Calculated properties

rev-vdW-DF2 predicts that the band of the antisymmetric La-O stretch of O bonded to Hf and three La (one mode per cell) at the reacting site after the step O-HfCl3* + H2O → O-HfCl2(OH)* + HCl (earlier: HfCl4 binds at O-H and loses Cl as HCl) on hydroxylated h-La₂O₃(0001) (10.0 OH nm⁻²) (cell area 1.2 nm²) (remark: one of several forms of this termination; the product may have lower forms) has a mean length of the bonds involved in the stretch of 2.474 angstrom.

HISS gives a Ge dangling bond (backed by two Si and one Ge) with N in place of the Ge near the interface of SiO2 on relaxed Si0.25Ge0.75(001) (0.9 Å deep in Si₀.₂₅Ge₀.₇₅, measured from interface 1) (remark: one site in one model; a metastable level in HSE06; the same calculation in HSE06 missed its lab check) an E(0/-1) − E_V, with E_V of Si₀.₂₅Ge₀.₇₅ of 1.03 eV and an E(-1/-2) − E_V, with E_V of Si₀.₂₅Ge₀.₇₅ of 1.05 eV.

LAK on r²SCAN geometries gives a Ga atom (bonded to 4 O and 1 H; to 4 O without the defect; 1.81 Å from the defect) at interstitial H (charge -1; as H on metal; nearest metals In at 1.7 Å, Ga at 1.8 Å, Ga at 2.5 Å, Zn at 3.1 Å and Ga at 3.4 Å) in amorphous In-Ga-Zn-O (In:Ga:Zn = 1:2:1) (remark: such values missed their lab check; a learned potential made the glass; usually not the lowest form at this charge; includes a lasting rearrangement of the glass) a C_Q (e²qQ/h) of ⁷¹Ga of 18.3 MHz.

r²SCAN with half a core hole gives an O atom (neighbours Zn at 1.95 Å (which has 4 O), Zn at 2.00 Å (4 O), In at 2.10 Å (5 O), Zn at 2.45 Å (3 O); 3.34 Å from the defect) at an O vacancy (charge 0; the missing O was bonded to 1 In and 2 Zn; nearest metals Zn at 1.6 Å, Zn at 1.6 Å, In at 1.9 Å, Zn at 3.3 Å and Zn at 3.4 Å) in amorphous In-Zn mixed oxide with a molar In-to-Zn ratio of 1:2 (1 eV broadening, energies calibrated against the measured ZnO peak) (remark: such values missed their lab check; a learned potential made the glass) an O K-edge absorption onset at a cross section of 0.25 Mb of 531.30 eV, a normalized first moment of the O K-edge XAS spectrum over 528–548 eV of 538.26 eV and a X-ray energy at which the O K-edge absorption has its only peak of 536.3 eV.

HISS predicts that O interstitial near the o-Hf₀.₅Zr₀.₅O₂(100)/a-SiO₂ interface (3.0 Å into the orthorhombic Hf0.5Zr0.5O2 from interface 2, bonded to 1 Hf + 2 Zr at charge +1, bonded to 1 Hf + 2 Zr at charge -2) (remark: one site in one model; the defect moves or rebonds away from this site; its depth differs with its charge; the same calculation in HSE06 missed its lab check) has an ε(0/-2) above the valence band of orthorhombic-phase Hf₀.₅Zr₀.₅O₂ of 3.01 eV.

HSE06 on r²SCAN+rVV10 geometries predicts that wurtzite Al₀.₇₅Sc₀.₂₅N doped with O (6.25% of anion sites), charge-compensated by cation vacancies (2.08% of cation sites) ((0001)-oriented film at -2% biaxial strain, single Al₃₅Sc₁₂N₄₅O₃ special quasirandom structure, lowest unconstrained polarization-switching path found for 48 formula units) has a calculated E_g (at the transition state) of 4.4 eV.

optB86b-vdW gives 3L-WSe₂ in the AbA/BcB/CaC configuration (bottom-up stacking notation, uppercase anions) (remark: not checked against measurements; sensitive to the choice of valence shells) a binding energy per pair of adjacent layers of 24.75 meV/Å².

ωB97M-V/C-PCM//B3LYP-D4 predicts that the aqueous oxidation of the Si-H bond of SiH(GeH3)2-H (a cluster model of SiGe) by H2O2 (3 further explicit waters, etchant at 1 mol/L, an alternative to the lowest path found, one-step oxidation) (remark: this method missed its lab check) has a Gibbs free energy barrier at 25 °C (largest rise from the reactants or any preceding minimum) of 155.5 kJ mol⁻¹.